[r2SCAN] PtCu2AuZn4 [Pmm2]: unscreened plasma energy of free electrons = 7.64 eV, least unscreened plasma energy over polarisations = 6.48 eV, lowest plasmon = 11.93 eV, plasmonic quality −ε1/ε2 at 633 nm = 1.9, sunlight absorbed by an opaque piece = 22 %, daylight through a 10 nm film = 40 %
[r2SCAN] AlCMo2 MAX phase: unscreened plasma energy of free electrons = 4.97 eV, least unscreened plasma energy over polarisations = 3.22 eV, lowest plasmon = 23.12 eV, plasmonic quality −ε1/ε2 at 633 nm = 0.09, sunlight absorbed by an opaque piece = 45 %, daylight through a 10 nm film = 39 %
[r2SCAN] GaRh5Ti4 [No. 123]: unscreened plasma energy of free electrons = 4.45 eV, least unscreened plasma energy over polarisations = 1.24 eV, lowest plasmon = 11.61 eV, sunlight absorbed by an opaque piece = 45 %, daylight through a 10 nm film = 27 %, width of hyperbolic range = 0.00 eV
[r2SCAN] ordered HfGa0.5Al1.5 [No. 166]: unscreened plasma energy of free electrons = 2.35 eV, least unscreened plasma energy over polarisations = 2.27 eV, lowest plasmon = 17.06 eV, sunlight absorbed by an opaque piece = 42 %, daylight through a 10 nm film = 15 %, width of hyperbolic range = 0.00 eV
[r2SCAN] HfPd2Sc [No. 123]: unscreened plasma energy of free electrons = 6.17 eV, least unscreened plasma energy over polarisations = 6.03 eV, lowest plasmon = 11.62 eV, plasmonic quality −ε1/ε2 at 633 nm = 0.95, sunlight absorbed by an opaque piece = 37 %, daylight through a 10 nm film = 57 %
[r2SCAN] Au6Ba2BiSi [No. 166]: unscreened plasma energy of free electrons = 3.20 eV, least unscreened plasma energy over polarisations = 2.58 eV, lowest plasmon = 10.13 eV, plasmonic quality −ε1/ε2 at 633 nm = 0.24, sunlight absorbed by an opaque piece = 43 %, daylight through a 10 nm film = 27 %
[r2SCAN] Hf2MoPd [No. 123]: unscreened plasma energy of free electrons = 4.74 eV, least unscreened plasma energy over polarisations = 4.21 eV, lowest plasmon = 13.12 eV, sunlight absorbed by an opaque piece = 42 %, daylight through a 10 nm film = 22 %, width of hyperbolic range = 0.00 eV
[r2SCAN] Au6Zn2Ge [C2/m]: unscreened plasma energy of free electrons = 6.45 eV, least unscreened plasma energy over polarisations = 5.94 eV, plasmonic quality −ε1/ε2 at 633 nm = 1.3, sunlight absorbed by an opaque piece = 23 %, daylight through a 10 nm film = 25 %, width of hyperbolic range = 0.00 eV